Within r²SCAN, Mg substituting for Cu in θ-Al2Cu [I4/mcm] (6.25% Mg) (remark: doubtful: the k-mesh, or the interpolation on it, may be too coarse) is found to have an electronic density of states near the Fermi level (within about 0.4 eV) of 0.323 states/eV per atom.
Within LDA, an Al-on-Ga substitution (next to 2 Co and 3 Ga) in LaCoGa6 [P4/mmm, no. 123] (1-in-24 replacement) (remark: doubtful: it includes the strain energy of another functional's geometry) is found to have a substitutional energy of -0.19 eV.